Computed values

r²SCAN predicts that CaLaLiS3 (space group C2/m) has a mean distance from the La site to its 6 nearest neighbours of 2.872 Å. GGA-PBEsol predicts that LaCuSnS₃ (space group P2₁/m) has a mean distance from the La site to its 6 nearest neighbours of 2.846 Å. r²SCAN gives LaAgSe₂ (space group P2/m) a mean distance from the La site to its 6 nearest neighbours of 3.019 Å.